With r2SCAN meta-GGA, we obtain for a random solid solution of YV$_{0.75}$P$_{0.25}$O$_4$ [I4$_1$/amd] a heat of formation of -3.29 eV per atom.
Calculations on a missing F atom (v$_{\mathrm{F}}$) in BaSbO$_2$F [Cmcm] with r2SCAN with HSE06 band edges (remark: further charges may be stable) yield an unpaired-electron count n$_{unp}$ at a net charge of +1 of 0.00 and an unpaired-electron count n$_{unp}$ at a net charge of 0 of 1.
With r2SCAN meta-GGA, we obtain for cubic perovskite BaZrO$_3$ (100) (terminated by ZrO$_2$ over BaO, from the bulk band edges) an ionisation energy of 5.64 eV.
Calculations on NbSe$_2$ [R$\bar{3}$m] with r2SCAN+rVV10 yield an area-normalized exfoliation energy of 22.5 meV/Å^2, an exfoliation energy of 79 meV atom⁻¹, an exfoliation energy relative to a lower-energy bulk stacking of 25.0 meV/Å^2, a monolayer DOS at E$_F$ of 0.47 per eV per atom and a monolayer WF of 5.10 eV.